First-principles data

Crystal	Case	Functional	TS bond length of the new H-O bond [Å]	TS bond length of the new Ti-O bond [Å]	TS bond length of the scissile O-H bond [Å]	TS bond length of the scissile Ti-O bond [Å]
hydroxylated α-cristobalite SiO2(101) (single silanols, 4.9 OH/nm²)	reaction O-H* + Ti(OMe)4 → O-Ti(OMe)3* + MeOH (first ligand exchange), 1.63 nm² cell	r2SCAN+rVV10	1.34	2.24	1.11	2.11